Simulation summary

crystal & symmetry & expt. & theory & result \\
\hline
CaCo$_2$BP & I4mm, no. 107 & - & PET-OMat-S (machine-learned potential) & elastic constant C44 59.74 GPa; Poisson's ratio (Hill average) 0.212; longitudinal speed of sound in a polycrystal 6.122 km/s; transverse speed of sound in a polycrystal 3.700 km/s; elastic Debye temperature 509.6 K \\
Sc$_2$AsN & P4/mmm, no. 123 & - & PET-OMat-S (machine-learned potential) & elastic constant C44 57.42 GPa; Poisson's ratio (Hill average) 0.223; longitudinal speed of sound in a polycrystal 6.743 km/s; transverse speed of sound in a polycrystal 4.024 km/s; elastic Debye temperature 522.2 K \\
K$_2$GeH$_6$ & Fm-3m, no. 225 & - & DFT-PBEsol & elastic constant C44 12.76 GPa; Poisson's ratio (Hill average) 0.253; longitudinal speed of sound in a polycrystal 3.944 km/s; transverse speed of sound in a polycrystal 2.269 km/s; elastic Debye temperature 320.0 K \\
hcp elemental magnesium & P6$_3$/mmc, no. 194 & C44 = 16.7 GPa (hcp, single crystal, 298 K), Poisson's ratio = 0.29 (>99% pure), longitudinal speed of sound = 5.77 km/s (drawn, annealed), transverse speed of sound = 3163 m/s (293 K), Debye temperature = 405 K (0 K, calorimetric, low-temperature heat capacity) & PET-OMAD-S (machine-learned potential) & elastic constant C44 18.27 GPa; Poisson's ratio (Hill average) 0.266; longitudinal speed of sound in a polycrystal 5.853 km/s; transverse speed of sound in a polycrystal 3.303 km/s; elastic Debye temperature 388.0 K \\
TiRuAl5 & P4/mmm & - & PET-OMAD-S (machine-learned potential) & elastic constant C44 73.22 GPa; Poisson's ratio (Hill average) 0.264; longitudinal speed of sound in a polycrystal 6.816 km/s; transverse speed of sound in a polycrystal 3.861 km/s; elastic Debye temperature 508.4 K \\
CoPtNi$_2$ & P4/mmm, no. 123 & - & SevenNet-0 (machine-learned potential) & elastic constant C44 90.64 GPa; Poisson's ratio (Hill average) 0.362; longitudinal speed of sound in a polycrystal 4.830 km/s; transverse speed of sound in a polycrystal 2.247 km/s; elastic Debye temperature 327.3 K \\
BaCaIr$_2$N$_2$ & P-4m2, no. 115 & - & PET-MAD-S 1.6 (machine-learned potential) & elastic constant C44 23.86 GPa; Poisson's ratio (Hill average) 0.328; longitudinal speed of sound in a polycrystal 4.474 km/s; transverse speed of sound in a polycrystal 2.262 km/s; elastic Debye temperature 283.5 K \\
Ca$_2$MgNSb & P4/mmm, no. 123 & - & PET-OMAD-S (machine-learned potential) & elastic constant C44 68.94 GPa; Poisson's ratio (Hill average) 0.180; longitudinal speed of sound in a polycrystal 5.957 km/s; transverse speed of sound in a polycrystal 3.722 km/s; elastic Debye temperature 448.4 K \\
Zr2PdCu3Al2 & P3m1 & - & MACE-MPA-0 (machine-learned potential) & elastic constant C44 57.42 GPa; Poisson's ratio (Hill average) 0.305; longitudinal speed of sound in a polycrystal 5.499 km/s; transverse speed of sound in a polycrystal 2.910 km/s; elastic Debye temperature 383.5 K \\
SrCaSeTe & R3m, no. 160 & - & PET-OMat-S+D3(BJ) (machine-learned potential) & elastic constant C44 36.16 GPa; Poisson's ratio (Hill average) 0.243; longitudinal speed of sound in a polycrystal 4.162 km/s; transverse speed of sound in a polycrystal 2.425 km/s; elastic Debye temperature 256.2 K \\
Pb$_3$Zn$_2$S$_5$ & R-3m, no. 166 & - & PET-OMAD-S (machine-learned potential) & elastic constant C44 30.99 GPa; Poisson's ratio (Hill average) 0.380; longitudinal speed of sound in a polycrystal 3.616 km/s; transverse speed of sound in a polycrystal 1.593 km/s; elastic Debye temperature 193.2 K \\
LaAgMg$_5$ & P4/mmm, no. 123 & - & PET-OMAD-S (machine-learned potential) & elastic constant C44 23.18 GPa; highest zone-centre vibration of the computed cell 226.0 cm⁻¹; Poisson's ratio (Hill average) 0.278; longitudinal speed of sound in a polycrystal 4.322 km/s; transverse speed of sound in a polycrystal 2.397 km/s; elastic Debye temperature 272.2 K \\